Simulation summary

| Compound | Symmetry | Case | Functional | Remark | Result |
|---|---|---|---|---|---|
| SnGe2O6 | C2, monoclinic | - | PBE+D3(BJ) | doubtful: it includes the strain energy of another functional's geometry | formation energy -1.54 eV per atom |
| NaBi | - | (110) slab, ~12 Å thick ({100} of the parent cubic lattice), outermost Na replaced by Cd | PBEsol | - | work function 4.42 eV |
| ZrTiSi2 | Pmc21 | - | PBEsol | doubtful: it includes the strain energy of another functional's geometry | formation energy -0.89 eV per atom |
| Sr4H4Br3Cl | I4mm, tetragonal | - | PBE | - | mean electronic relative permittivity 3.764; long-wavelength refractive index (mean over directions) 1.940; birefringence (extraordinary less ordinary index) -0.001 |
| HfNi4As2 | P4_2/mnm, tetragonal | - | PBE | - | density of states within about 0.4 eV of the Fermi level 0.721 states/eV per atom |
| HfZrO4 (010) surface | Pmmn, orthorhombic | 5.4 Å thick film | HSE03 | - | ionization potential 5.72 eV |
| Sr2HfTiO6 (100) surface | I4/m, tetragonal | 8.4 Å thick film | PBEsol | - | electron affinity 3.13 eV |
| Ag3Cu3Sn2 | Pmm2, orthorhombic | - | PBEsol | - | density of states within about 0.4 eV of the Fermi level 0.267 states/eV per atom |